DFT results

At the HSE06+D3 level, rhombohedral C$_{4}$Cl$_{3}$CoO$_{4}$Si in R3 (+1.5% uniaxial strain along [11-20], other dimensions held) shows a theoretical band gap of 5.4 eV. According to DFT-PBEsol, CsEuTe2 in P63/mmc (-2.4% uniaxial strain along [0001]) has a theoretical band gap of 0.0 eV.